First-principles data

Q: What does r²SCAN+rVV10 give for pyrochlore Bi$_{2}$Ir$_{2}$O$_{7}$(111) on rhombohedral RbLuSe$_{2}$(0001)?
A: The shortest interatomic distance across the interface is 2.76 Å and the interface dipole is 4.26 eV.

Task: estimate the r²SCAN+rVV10 result for tetragonal CuAl$_{2}$(110) on cubic GaSb(110).
Answer: shortest interatomic distance across the interface 2.62 Å and interface dipole 0.28 eV

Q: What does r²SCAN+rVV10 give for I4/m Hf5Te4(110) on Fm-3m SrO(100)?
A: The shortest interatomic distance across the interface is 2.08 Å and the interface dipole is 3.50 eV.

Q: What does r²SCAN+rVV10 give for tetragonal Sn(100) on cubic Cu$_{3}$TaSe$_{4}$(110)?
A: The shortest interatomic distance across the interface is 2.66 Å and the interface dipole is -0.25 eV.

Task: estimate the r²SCAN+rVV10 result for orthorhombic PtGe(001) on pyroxene-type BiGaO$_{3}$(001).
Answer: shortest interatomic distance across the interface 1.81 Å and interface dipole 0.30 eV

Task: estimate the r²SCAN+rVV10 result for P4/mbm YB4(100) on Pnma BiCuS2(100).
Answer: shortest interatomic distance across the interface 1.84 Å and interface dipole 0.16 eV

Q: What does r²SCAN+rVV10 give for cubic VN(100) on trigonal MgI$_{2}$(0001)?
A: The shortest interatomic distance across the interface is 3.45 Å and the interface dipole is 0.20 eV.

Q: What does r²SCAN+rVV10 give for P63/mmc Al5C3N(0001) on I-42d SiO2(110)?
A: The shortest interatomic distance across the interface is 1.74 Å.